compound	symmetry	method	result
tetragonal barium tantalum sulfide (Ba$_3$Ta$_2$S$_7$)	I4/mmm, no. 139	r2SCAN+rVV10	Bader volume averaged over Ba sites 26.3 Å^3; Bader volume averaged over Ta sites 12.2 Å^3; Bader volume averaged over S sites 27.1 Å^3
BaMnUO6	P312	r2SCAN+U shifted to the HSE06 gap	absorption threshold for vertical transitions at α = 1 μm⁻¹ 3.65 eV; calculated absorption onset relative to the band gap 0.08 eV; absorption threshold for vertical transitions at α = 10 μm⁻¹ 4.44 eV; direct contribution to the absorption coefficient at 589 nm 0.00 per μm; limiting efficiency of a 0.5-micrometre-thick solar cell based on the direct absorption spectrum 0.7 %
orthorhombic intermetallic Pd$_3$Au$_2$Bi	Cmmm, no. 65	r2SCAN	V$_{zz}$(Bi) -24.3 ×10²¹ V/m²; EFG asymmetry parameter η at the Bi site 0.21; magnitude of C$_Q$(Bi) 248 MHz; highest Bi NQR frequency 41.2 MHz
monoclinic Fe$_2$ZnAsO$_4$	C2/c, no. 15	r2SCAN+U	DOS at the Fermi level 0.027 per eV per atom
triclinic Mn$_3$(SeO$_3$)$_3$·H$_2$O	P$\bar{1}$, no. 2	HSE06	calculated E$_g$ 4.00 eV
monoclinic intermetallic Rh$_3$Pt	C2/m, no. 12	r2SCAN	ε$_2$ at 0.5 eV excluding the intraband (Drude) term 143; ε$_2$ at 0.75 eV excluding the intraband (Drude) term 75; ε$_2$ at 1 eV excluding the intraband (Drude) term 60; ε$_2$ at 1.25 eV excluding the intraband (Drude) term 49; ε$_2$ at 1.5 eV excluding the intraband (Drude) term 42; ε$_2$ at 2 eV excluding the intraband (Drude) term 27
monoclinic Ti$_4$NSe$_5$	C2/m, no. 12	r2SCAN	unscreened Drude plasma energy 2.31 eV; smallest principal value of unscreened ħω_p 0.94 eV; energy of the lowest plasmon mode 20.38 eV; solar absorptance α$_s$ (opaque) 56 %; VLT (10 nm film) 39 %; hyperbolic bandwidth 0.18 eV
Ni3In	Pm-3m	r2SCAN	atomic volume 12.7 A^3/atom
BiGaRuO6	P42nm	r2SCAN	magnitude of C$_Q$(Ga) 13.1 MHz; highest Ga NQR frequency 6.55 MHz; V$_{zz}$(Ru) 13.1 ×10²¹ V/m²; EFG asymmetry parameter η at the Ru site 0.05; magnitude of C$_Q$(Ru) 145 MHz; highest Ru NQR frequency 43.6 MHz
VIrZn2	F-43m, #216	r2SCAN	ratio of bulk to shear moduli (K/G) 5.50; longitudinal elastic wave velocity (v$_l$) 4.65 km/s; v$_t$ 1.78 km/s; average sound speed v$_{avg}$ 2.02 km/s; Debye temperature θ$_D$ 252 K; minimum lattice contribution to the thermal conductivity 0.80 W m-1 K-1
tetragonal scandium nickel copper carbide (Sc$_2$NiCuC)	P4/mmm, no. 123	r2SCAN	ΔE$_f$ -0.38 eV per atom
monoclinic intermetallic CaPd$_3$Al	Cm, no. 8	r2SCAN	DOS at the Fermi level 0.27 per eV per atom